DFT results

## Ga2AsSb [P3m1], on the lattice of Al2AsSb
PET-MAD-S 1.6 (machine-learned potential) results
lowest q = 0 optical phonon frequency ν_opt (minus sign if imaginary): 57.43 cm⁻¹